First-principles data

[MACE-MPA-0 (machine-learned potential)] trigonal PbSn2S3 (#164), substitutional In impurity at the Pb site (InPb), substitution level 1/4: substitution energy = 0.4 eV
[r²SCAN+rVV10] gupeiite (Fe3Si), substitutional Ni impurity at the Si site (NiSi), substitution level 1/8: substitution energy = 1.1 eV